LaNiSnSi in #63; PBEsol+DMFT; largest persistent d-electron local moment in the paramagnet 0.054 μ_B; highest instantaneous on-site magnetic moment of the d electrons 0.984 μ_B; quasiparticle mass renormalisation 1.097
SnTi3C2Se2 in P3m1, at 2 GPa; r²SCAN; lattice constant a 3.301 Å; unit cell dimension c 12.93 Å; mass density 6.047 g/cm³; average nearest-neighbor distance 2.310 Å; minimum first-shell coordination distance d_min of Sn 2.487 Å; longest Sn bond length in the first coordination shell 2.487 Å
NiSi₂ in #225; r²SCAN; E_f -0.35 eV/atom [measured: formation enthalpy = -20.7 kcal/mol (CaF2 type)]
BaZnCd₆ in #123, (110) plane strained biaxially by -1%; r²SCAN; volume per atom 25.5 Å3/atom
Ni₃Cu₂Al in #12; rSCAN; density of states within about 0.2 eV of the Fermi energy 0.432 states/eV per atom
Ti₄N₂O₅ in #108; WC; theoretical energy band gap 1.46 eV
ZnHg₂S₃ in #9; r²SCAN0; theoretical min. direct gap 1.978 eV; median optical transition energy 6.770 eV
Sn₃As₂Se₆ in #147; PET-MAD-S 1.6 (machine-learned potential) (remark: without LO-TO splitting); ω_max(Γ) 251 cm⁻¹
InGa₂Se₄ in #111, (100) plane strained biaxially by +1.2%; BEEF-vdW; volume per atom 29.5 Å3/atom
SiSe₂ in #72, uniaxial strain ε = -1.5% along [100]; N12; m_h* (harmonic average over directions) 1.607 mₑ
CaZnAs in C2/m; OFR2; volume per atom 22.1 Å3/atom
LuAsSb in #129; r²SCAN; minimum optical phonon frequency ω_min at the Γ point (imaginary modes negative) -28.04 cm⁻¹
Sn₅S₂SeTe₂ in #107; evGW0@r²SCAN; theoretical min. direct gap 0.469 eV; median optical transition energy 1.506 eV
ZrO2 in Pca21, -3% biaxial strain in the (010) plane; PET-MAD-S 1.6 (machine-learned potential); strain energy 25.18 meV atom⁻¹; mean biaxial stress (tension positive) -12.12 GPa
Pd₂Pt₄Ge₃ in #38, uniaxial strain ε = +1% along [010]; optB86b-vdW; density of states within about 0.2 eV of the Fermi energy 0.236 states/eV per atom
TaW₃Se₈ in #44; r²SCAN+rVV10; density of states within about 0.4 eV of the Fermi energy 0.254 states/eV per atom